At the r²SCAN level, Ag2CuPtO4 [P2/m, monoclinic] shows a minimum copper–oxygen bond distance d_min of 1.94 Å, a minimum platinum–oxygen bond distance d_min of 2.01 Å and a minimum silver–oxygen bond distance d_min of 2.10 Å.
According to r²SCAN, RbFe2S3 [Cmcm, orthorhombic] has a minimum iron–sulfur bond distance d_min of 2.21 Å and a minimum rubidium–sulfur bond distance d_min of 3.52 Å.